Task: estimate the DFT-r2SCAN result for Ca₅(BO₃)₃F [#8] (remark: signs depend on the cell's orientation).
Answer: second-harmonic coefficient (d12) 0.91 pm/V, second-harmonic coefficient (d31) -0.75 pm/V, second-harmonic coefficient (d32) 0.62 pm/V, second-harmonic coefficient (d11) -0.39 pm/V, second-harmonic coefficient (d13) -0.14 pm/V and second-harmonic coefficient (d33) -0.02 pm/V

Q: What does DFT-r2SCAN give for Na₂(H₂SeO₃)(SeO₄)·H₂O [#36] (remark: signs depend on the cell's orientation)?
A: The second-harmonic coefficient (d31) is -0.95 pm/V, the second-harmonic coefficient (d32) is -0.90 pm/V and the second-harmonic coefficient (d33) is 0.64 pm/V.

Task: estimate the DFT-r2SCAN result for Ba₂MoO₅ [#1] (remark: signs depend on the cell's orientation).
Answer: second-harmonic coefficient (d13) 0.88 pm/V, second-harmonic coefficient (d11) -0.85 pm/V, second-harmonic coefficient (d14) 0.20 pm/V, second-harmonic coefficient (d33) 0.07 pm/V, second-harmonic coefficient (d22) 0.06 pm/V and second-harmonic coefficient (d23) 0.04 pm/V

Task: estimate the DFT-r2SCAN result for AgNO₂ [#44] (remark: signs depend on the cell's orientation).
Answer: second-harmonic coefficient (d32) 20.2 pm/V, second-harmonic coefficient (d33) -9.89 pm/V and second-harmonic coefficient (d31) 0.14 pm/V

Q: What does DFT-r2SCAN give for IrSi₃As₂ [#1] (remark: signs depend on the cell's orientation)?
A: The second-harmonic coefficient (d32) is -8.65 pm/V, the second-harmonic coefficient (d23) is -8.04 pm/V, the second-harmonic coefficient (d31) is -3.43 pm/V and the second-harmonic coefficient (d22) is -0.48 pm/V.

Task: estimate the DFT-r2SCAN result for Cd₂Ge₂AsP₃ [#5] (remark: signs depend on the cell's orientation).
Answer: second-harmonic coefficient (d23) 129 pm/V, second-harmonic coefficient (d16) -126 pm/V, second-harmonic coefficient (d14) 96.8 pm/V and second-harmonic coefficient (d22) 1.28 pm/V